DFT results

substitutional N on the Si site in freestanding MoSi2N4 monolayer was studied in r2SCAN+rVV10 (remark: such values missed their lab check), where its acceptor ionization energy (0/−1) equals 0.89 eV, its (0/−1) level's depth below the conduction band minimum equals 1.01 eV and its ε(0/-1) − E_vac equals -4.58 eV. Within HSE06 hybrid DFT, In migration by the interstitial mechanism in monoclinic HfO2 (P21/c) (path: the lowest for long-range travel within one plane, charge +1) (remark: a rival form or path lies close; not checked against measurements) is found to have a minimum eigenvalue of ΔPij = Pij(saddle) − ⟨Pij(ground state)⟩, averaged over orientations, P being the elastic dipole tensor (positive for expansion) of 1.2 eV, an intermediate principal component of the activation elastic dipole, saddle point minus orientation-averaged ground state (positive if it expands the crystal) of 8.0 eV and a largest principal value of the saddle-point elastic dipole tensor relative to the orientationally averaged ground-state dipole tensor (positive for lattice expansion) of 16.7 eV. Zr5ZnSb3 (P63/mcm) (r2SCAN structure) was studied in HSE06 hybrid DFT, where its average carrier speed at the Fermi level equals 4.33 ×10⁵ m/s. the gas-phase dissociative ionization e⁻ + GeCl2(thf) → GeCl(thf)⁺ + Cl + 2 e⁻ (thf: tetrahydrofuran) was studied in ωB97M-V//ωB97X-D3(BJ) (remark: not checked against measurements), where its minimum energy thermochemically required for the reaction at 0 K equals 10.04 eV. Within scalar-relativistic Hartree-Fock, an isolated neutral S–Zn atom pair (lowest-energy state found, classical scattering from the repulsive branch, as a function of c.m. collision energy) (remark: not checked against measurements) is found to have a σMT(E = 100 eV) of 3.09 Å², a σMT(E = 300 eV) of 1.82 Å², a σMT(E = 1000 eV) of 0.960 Å² and a σMT(E = 3000 eV) of 0.453 Å². Within LC-ωPBE-D3(BJ)/SMD//B3LYP-D4, the reaction HCl + SiF(NHSiH3)3 → SiFCl(NHSiH3)2 + SiH3(NH2) in aqueous solution (non-ionized species at 1 mol·L⁻¹ in pure water, solvent not modeled explicitly) (remark: checked against only a few measurements) is found to have a Gibbs free energy of reaction at 25 °C of -18.0 kJ/mol. Within optB88-vdW//rev-vdW-DF2, Zn(C2H5)2F(a) + RuF4(a) → Ru(C2H5)F4(a) + Zn(C2H5)F(a) on a Ru(0001) surface (remark: the same calculation in rev-vdW-DF2 missed its lab check; only an estimate, as no saddle converged) is found to have a reaction barrier referenced to the separately adsorbed reactants of 0.55 eV. Within r2SCAN meta-GGA, an O atom (neighbours Zn at 1.95 Å (which has 4 O), Zn at 2.00 Å (4 O), Zn at 2.02 Å (4 O), Zn at 2.12 Å (3 O); 3.7 Å from the defect) at an O vacancy (charge 0; the missing O was bonded to 2 In and 2 Zn; nearest metals In at 1.4 Å, Zn at 2.1 Å, In at 2.7 Å, Zn at 3.2 Å and Zn at 3.3 Å) in a-InZnO (In:Zn = 1:3) (remark: such values missed their lab check; a learned potential made the glass; includes a lasting rearrangement of the glass) is found to have a ¹⁷O quadrupole coupling C_Q (eQV_zz/h) of 1.50 MHz and a quadrupolar asymmetry of 0.86.